First-principles data

Within r2SCAN+rVV10 shifted to the HSE06 gap, NbTlNaCl6 (No. 163) is found to have a computed onset energy in excess of the band gap Eg of 0.20 eV, an absorption threshold for vertical transitions at α = 10 μm⁻¹ of 1.75 eV, an optical absorption coefficient for vertical transitions at a wavelength of 589 nm of 0.039 per μm and an ideal PCE at 0.5 μm absorber thickness (direct transitions only) of 14.6 %.